Compound & Symmetry & System & Theory & Computed VBM–CBM gap [eV] & experimental value \\
\hline
trigonal MnBaNa2P2O8 & P-3m1 & - & HSE06 & 5.4 & - \\
tetragonal GeSiO4 & P-421m & +1.6% biaxial strain in (001), no Poisson relaxation & HSE06@PBE & 4.7 & - \\
Al4GaSb5 & I-4 & - & LDA & 1.1 & Al0.8Ga0.2Sb (alloy, F-43m): band gap = 1.49 eV (300 K, cast ingot, p-type 8.6e17 to 2.8e18 cm-3, optical) \\
NiAu & R-3m & - & WC & 0.0 & - \\
monoclinic LiNaCs4B2P4 & Cm & - & HSE06 & 2.4 & - \\
rock-salt lanthanum nitride & - & - & vdW-DF3-opt2 & 0.0 & - \\
Na2AgTlF6 & R3 & -2% biaxial strain in the (11-20) plane & PBEsol & 0.7 & - \\
Ag3CuSe2 & R32 & - & HSE06 & 0.6 & - \\
orthorhombic magnesium platinum boride (Mg2Pt4B) & Cmmm & (001) biaxial strain, ε = -3% & r2SCAN & 0.0 & - \\
monoclinic Sn2CdO2Cl2 & C2/m & - & HSE06 & 2.9 & - \\
epsilon-tellurium tetraiodide & - & - & PBE0@PBE & 3.1 & - \\
SnSi4Ge4C & Cm & - & LDA & 0.0 & - \\